Crystal  Space group  Case  Method  Remark  Result  expt.
SnCdAgCuSe₄  I4̄, #82  -  PET-OMat-S (machine-learned potential)  -  mean atomic volume 27.0 Å3/atom  -
CuAuF₆  R3̄, #148  -  r2SCAN  -  a-axis length 5.327 Å; c lattice constant 13.70 Å; density ρ 5.543 g cm⁻³; mean NN distance 1.950 Å  -
GaAl2B2P5  R3m  -  PET-OMat-S (machine-learned potential)  -  mean atomic volume 17.0 Å3/atom  -
Ag₇Co  Fmmm, #69  -  HSE12s  -  total magnetic moment per atom 0.00 μB/atom  -
ZnAg₂Sr  R3m, #160  -  PBEsol  -  room-temperature resistivity 13.7 micro-ohm cm  -
Ge₅SSe₄  C2/m, #12  -  r2SCAN  -  ⟨d_NN⟩ (Ge site, 6-fold coordination) 2.789 Å  -
AlPt₂Mg  I4/mmm, #139  -  r2SCAN+SOC  -  heat of formation -0.96 eV per atom  -
WSe₃  Im3̄, #204  -  MACE-MPA-0 (machine-learned potential)  without LO-TO splitting  highest Γ-point phonon frequency 230 cm⁻¹  -
Cu₄Au  I4/m, #87  -  PET-OMAD-S (machine-learned potential)  -  single-crystal elastic constant C44 65.97 GPa; ν_VRH 0.382; polycrystalline P-wave velocity 4.227 km s⁻¹; shear sound speed (polycrystalline) 1.850 km s⁻¹; Debye temperature (elastic) 267.9 K  -
In₂AgCu₃  P1, #1  -  r2SCAN  doubtful: the cell and its end members may not have kept one structure  enthalpy of mixing ΔH_mix from the C2/c end members Ag₂In and Cu₂In -1.356 meV per atom  -
WMoRh2  P4/mmm  -  LDA  -  heat of formation -0.21 eV per atom  -
GaAu₂Y₃  P4/mmm, #123  -  HSE12s  -  mean atomic volume 23.3 Å3/atom  -
ScYNaKSe₄  P2/m, #10  -  AM05  doubtful: it includes the strain energy of another functional's geometry  heat of formation -1.61 eV per atom  -
L12 Mn₃Ge  Pm3̄m, #221  -2% biaxial strain in the (001) plane  HSE06  -  calculated electronic band gap 0.00 eV  unstrained Mn3Ge (phase not stated): band gap = 0 eV (a metal, no gap)
Cs2NiF5  P4/mmm  -3.6% uniaxial strain along [001]  PBEsol  -  ω_max(Γ) of the simulation cell 560.6 cm⁻¹; maximum atom-resolved spin moment 0.565 μB; strain energy 5.996 meV per atom; applied uniaxial stress (σ > 0 for tension) -2.711 GPa  -
In₂GeSTe₂  P3m1, #156  -  SevenNet-0 (machine-learned potential)  -  mean atomic volume 28.5 Å3/atom  -
PbTiSr₂O₆  Fm3̄m, #225  -  HISS  -  calculated E_g^dir 4.274 eV  -
TaNbZr₂N₄  Pmm2, #25  -  PBEsol  -  electronic density of states near the Fermi level (within about 0.2 eV) 0.414 states/eV per atom; arithmetic mean of the Voigt and Reuss shear moduli 166.3 GPa; modulus of elasticity (Hill average) 421.7 GPa; ν_VRH 0.268; polycrystalline P-wave velocity 7.387 km s⁻¹; shear sound speed (polycrystalline) 4.159 km s⁻¹  -
ZnLa₂Mg  Fm3̄m, #225  -  MACE-MPA-0 (machine-learned potential)  -  arithmetic mean of the Voigt and Reuss shear moduli 20.63 GPa; modulus of elasticity (Hill average) 52.61 GPa; single-crystal elastic constant C11 53.67 GPa; single-crystal elastic constant C12 31.69 GPa; single-crystal elastic constant C44 31.40 GPa; ν_VRH 0.275  -
In₄ZnMgO₈  F4̄3m, #216  -1.5% uniaxial strain along [111]  PET-OMAD-S (machine-learned potential)  -  average κ_L at 300 K 15.70 W/m-K; lattice thermal conductivity perpendicular to the c axis at 300 K 15.99 W/m-K; c-axis component of the lattice thermal conductivity tensor at 300 K 15.12 W/m-K; orientation-averaged phonon thermal conductivity at 300 K for isotopically pure material 15.82 W/m-K  -
PdKRbBr₄  Pmmm, #47  at 6 GPa  HSE06  -  softest optical mode frequency at q = 0 (negative if unstable) 78.16 cm⁻¹  -
AlNi₂Y  P4/mmm, #123  -  mBEEF  -  mean atomic volume 15.1 Å3/atom  -
ZnCdMg₂Se₄  P4̄m2, #115  -  PBEsol  -  softest optical mode frequency at q = 0 (negative if unstable) 40.13 cm⁻¹; mean electronic dielectric constant ε_∞ 5.973; directionally averaged long-wavelength refractive index 2.444; refractive index difference n_e − n_o -0.027  -
Pt₂TiHfCa  I4̄m2, #119  -  PBEsol  without LO-TO splitting  highest Γ-point phonon frequency 254 cm⁻¹  -